| compound | symmetry | functional | remark | formation energy [eV atom⁻¹] |
|---|---|---|---|---|
| Ba2Ca2Cd2AsPBi2 | Cm | TM | doubtful: it includes the strain energy of another functional's geometry | -0.86 |
| BiIn2SbTe6 | Pm | r²SCAN+D3(BJ) | - | -0.29 |
| Ga₅Mn₂ | P4/mbm | HSE06 hybrid DFT | doubtful: it includes the strain energy of another functional's geometry | -0.03 |
| Te₈VZr₃ | R3̄m | r2SCAN meta-GGA | doubtful: it includes the strain energy of another functional's geometry | -0.88 |
| ZrNb3Ta2Au4 | Amm2 | PET-MAD-S 1.6 (machine-learned potential) | - | -0.24 |
| Ge₅SiTa₁₀ | I422 | HSE06 hybrid DFT | - | -0.53 |
| Al₂SnTe | I4̄2d | DFT (PBEsol) | - | -0.06 |
| NbRuP | Pnma | r²SCAN+SOC | doubtful: it includes the strain energy of another functional's geometry | -0.93 |
| HgZn3STe3 | Amm2 | mBEEF | doubtful: it includes the strain energy of another functional's geometry | -0.47 |
| Pd₄SSe₇ | P3m1 | rMS-RPBEl | doubtful: it includes the strain energy of another functional's geometry | -0.18 |
| FeCoPt | I4mm | MS0 | doubtful: it includes the strain energy of another functional's geometry | -0.24 |
| AlGaNb2O8 | P-1 | r2SCAN meta-GGA | - | -2.87 |
| Na₂Se₃Zr | C2/m | MACE-MPA-0+D3(BJ) (machine-learned potential) | - | -1.35 |
| Se₄SnZn₂ | P4̄2m | PBEsol+D3 | doubtful: it includes the strain energy of another functional's geometry | -0.48 |
| SeSr₈Te₅ | C2/m | PET-OMAD-S (machine-learned potential) | - | -1.49 |
| InSbSnS | R3m | r2SCAN meta-GGA | - | -0.27 |
| LaNiRhSn₂ | P4/nmm | r²SCAN-L | doubtful: it includes the strain energy of another functional's geometry | -0.68 |
| BaFe₂Si₂ | I4/mmm | r2SCAN meta-GGA | - | -0.13 |
| Hf₂LuN₈Sc₅ | Immm | PET-OMat-S (machine-learned potential) | - | -1.99 |
| Ag₅CuSb₂Sn₂ | Pm | PET-OMat-S (machine-learned potential) | - | 0.05 |
| FLaO₃Si | P6̄2m | DFT (PBEsol) | - | -3.13 |
| Ge₆Se₅SnTe₂ | Imm2 | MS-B86bl | doubtful: it includes the strain energy of another functional's geometry | -0.12 |
| In₂Rh | Fm3̄m | r2SCAN meta-GGA | - | -0.40 |
| S₄SbSc₄ | C2/m | DFT (PBEsol) | - | -1.75 |
| Ge₂HfRh₃ | P6₃/mmc | PET-MAD-S 1.6 (machine-learned potential) | - | -0.79 |
| AsIn₄P₃ | I2₁2₁2₁ | PET-OMAD-S+D3(BJ) (machine-learned potential) | - | -0.14 |
| Ag₄Cu | P4/mmm | SOGGA | doubtful: it includes the strain energy of another functional's geometry | 0.06 |
| CuLa₂Ni₄Pd₅ | Cmmm | r2SCAN meta-GGA | - | -0.41 |
| CaIrGaSn | Cmc21 | r2SCAN meta-GGA | - | -0.65 |
| Sc₃SiSnZn₄ | P6̄ | DFT (PBEsol) | - | -0.54 |
| Ba₂S₂Se₂Ta | I4/mmm | rev-vdW-DF2 | doubtful: it includes the strain energy of another functional's geometry | -1.75 |
| AuCuSi | F4̄3m | vdW-DF3-opt1 | - | 0.04 |